Computed values

clean Si(001)-2×1, reaction AsH2C(CH3)3(g) → AsHC(CH3)3* + H* (dissociative adsorption) at neighbouring atoms of two dimers in one row (bare Si and bare Si), 2.36 nm² cell by r2SCAN+rVV10 (remark: this method missed its lab check on barriers; the path was followed in a higher electronic state) -> ΔE‡ (from the adsorbed state) 0.31 eV, apparent activation energy (TS relative to the separated reactants) -1.18 eV, reverse reaction barrier 1.30 eV
α-cristobalite SiO2(101) with 4.9 Si-H per nm², etch step (*O)3SiH + HCl(g) → (*O)3SiCl + H2(g) (HCl replacing H), 1.63 nm² cell by HSE06-D3(BJ)//r2SCAN+rVV10 (remark: r2SCAN+rVV10 missed its lab check on barriers) -> barrier height ΔE‡ above the adsorbed pre-reaction complex 1.78 eV, E(TS) − E(separated reactants) 1.51 eV, reverse activation energy relative to the adsorbed products 2.49 eV, overall energy barrier (largest increase from any state to a subsequent one, including desorption) 1.78 eV